Calculated properties

beta-Si3N4, C–H complex (C_N–H_i), charge 0, Cs symmetry, local vibrational mode: the 2nd highest of 2, a bend or wag of H across its bond to C
functional: DFT (r2SCAN)
remark: may lie within the host's longitudinal optical band
kinetic energy distribution (KED) fraction for the H atom in the defect: 0.73
kinetic energy distribution (KED) fraction for the C atom in the defect: 0.19
angle of the mode eigenvector to the crystallographic c axis at the defect's hydrogen atom: 90 deg

diamond cubic Si, Ga–H complex (Ga_Si–H_i), charge 0, Cs symmetry, local vibrational mode: the highest of 2, mainly a stretch of Si-H
functional: DFT (r2SCAN)
kinetic energy distribution (KED) fraction for the H atom in the defect: 0.98
angle between ⟨111⟩ and the displacement of the defect H atom: 3 deg

HfO2 (Pca21), interstitial H, charge -1, C1 symmetry, local vibrational mode: the 2nd highest of 3
functional: DFT (r2SCAN)
kinetic energy distribution (KED) fraction for the H atom in the defect: 0.96

4H-SiC, Ti–C complex (Ti_Si–C_i), 4H polytype, charge 0, Cs symmetry, local vibrational mode: the 3rd highest of 3, mostly of atoms other than the defect's C, in a phonon gap
functional: DFT (r2SCAN)
fraction of the mode's kinetic energy on one C atom 1.34 Å from the defect C atom: 0.56
kinetic energy distribution (KED) fraction for one silicon atom in the vicinity of the defect: 0.11
kinetic energy distribution (KED) fraction for one titanium atom 2.00 Å from the defect's carbon: 0.06
kinetic energy distribution (KED) fraction for the C atom in the defect: 0.04

α-quartz SiO2 (P3_221), C–Li complex (C_Si–Li_i), charge -1, C1 symmetry, local vibrational mode: the 3rd highest of 3, in a phonon gap
functional: DFT (r2SCAN)
fractional contribution to the kinetic energy of the mode from one oxygen atom located 1.35 Å from the defect carbon: 0.38
kinetic energy distribution (KED) fraction for the C atom in the defect: 0.25
fractional contribution to the kinetic energy of the mode from one oxygen atom located 1.33 Å from the defect carbon: 0.13
fraction of the mode's kinetic energy on a nearby Si atom (larger contribution of 2 such atoms): 0.09
fractional contribution of a nearby silicon atom to the kinetic energy of the mode (lesser of 2 such contributions): 0.07
angle of the mode eigenvector to the crystallographic c axis at the defect's carbon atom: 80 deg

wurtzite GaN (P6_3mc), O interstitial (O_i), charge 0, Cs symmetry, local vibrational mode: the highest of 3, mainly a stretch of N-O
functional: DFT (r2SCAN)
kinetic energy distribution (KED) fraction for the O atom in the defect: 0.56
fractional contribution to the kinetic energy of the mode from one nitrogen atom located 1.46 Å from the defect oxygen: 0.42
angle of the mode eigenvector to the crystallographic c axis at the defect's oxygen atom: 15 deg